Calculated properties

We ran PBEsol on Sn substituting for Se in zinc-blende BeSe (F-43m) (1 in 27) (remark: doubtful: the moment doesn't fit the electron count, so bands are partly filled on this k-mesh) and found that its total spin moment per cell is 1.778 μB and its largest atomic spin magnetic moment is 0.291 μB.
When a neutral Li vacancy (site 2 of 3) in Li3LaAt6 (C2) (30-atom cell) is calculated with r2SCAN, the total spin moment per cell is 0.996 μB and the largest atomic spin magnetic moment is 0.137 μB.
We ran r2SCAN on Ta substituting for Ga (Ta_Ga) in ZB gallium arsenide (site fraction 1/16) and found that its total spin moment per cell is 2 μB and its largest atomic spin magnetic moment is 0.908 μB.
We ran r2SCANh on Pb substituting for Ga (Pb_Ga) in K2LiGaAs2 (Cmce) (site fraction 1/4) and found that its total spin moment per cell is 1 μB and its largest atomic spin magnetic moment is 0.091 μB.
When the neutral Fe vacancy (V_Fe) (site 2 of 2) in LaFe2Si (R3m) (supercell size: 32 atoms) is calculated with r2SCAN+rVV10 (remark: doubtful), the total spin moment per cell is 28.39 μB.
When the neutral In vacancy (V_In) (site 2 of 8) in In8Se7S (P3m1) (supercell size: 48 atoms) is calculated with HISS (remark: doubtful), the total spin moment per cell is 0.500 μB and the largest atomic spin magnetic moment is 0.043 μB.
We ran mBJ on P substituting for Te (P_Te) (site 3 of 3) in magnesium telluride (R3m) (site fraction 1/12) (remark: doubtful: the moment doesn't fit the electron count, so bands are partly filled on this k-mesh) and found that its total spin moment per cell is 0.828 μB and its largest atomic spin magnetic moment is 0.240 μB.
We ran r2SCAN on Sn substituting for S (Sn_S) (4-fold site) in silver aluminum sulfide (P3m1) (site fraction 1/18) and found that its total spin moment per cell is 2 μB and its largest atomic spin magnetic moment is 0.383 μB.
We ran EV93 on the neutral Si vacancy (V_Si) in MgZnSiO4 (Pmc21) (supercell size: 28 atoms) and found that its total spin moment per cell is 1.96 μB and its largest atomic spin magnetic moment is 0.521 μB.
When a neutral native Ir interstitial (Ir_i) in Sr3NiIrO6 (R-3c) (supercell size: 44 atoms) is calculated with r2SCAN, the total spin moment per cell is 11 μB and the largest atomic spin magnetic moment is 1.646 μB.
When the neutral Zn vacancy (V_Zn) in Zn4SSe3 (P-43m) (supercell size: 32 atoms) is calculated with r2SCAN (remark: doubtful: the moment doesn't fit the electron count, so bands are partly filled on this k-mesh), the total spin moment per cell is 0.889 μB and the largest atomic spin magnetic moment is 0.133 μB.
We ran PBEsol+SOC on the neutral Hf vacancy (V_Hf) (site 1 of 2) in Hf3Ni4As4 (Fmm2) (supercell size: 33 atoms) (remark: doubtful) and found that its total spin moment per cell is 0.210 μB and its largest atomic spin magnetic moment is 0.025 μB.